Task: estimate the detailed balance with unit sticking on optB88-vdW//rev-vdW-DF2 result for CH2CHCCH/Mo(110) (remark: the same calculation in rev-vdW-DF2 missed its lab check on binding energies).
Answer: log10 of the rate constant for desorption in s⁻¹ at 200 °C -30.2, log10 of the rate constant for desorption in s⁻¹ at 300 °C -21.5 and log10 of the rate constant for desorption in s⁻¹ at 400 °C -15.5

Q: What does detailed balance with unit sticking on r2SCAN+rVV10//rev-vdW-DF2 give for CH3CHCH2 adsorbed on Si-terminated tetragonal MoSi2(112) (remark: the same calculation in rev-vdW-DF2 missed its lab check on binding energies)?
A: The log10 of the rate constant for desorption in s⁻¹ at 200 °C is 3.2, the log10 of the rate constant for desorption in s⁻¹ at 300 °C is 5.7 and the log10 of the rate constant for desorption in s⁻¹ at 400 °C is 7.5.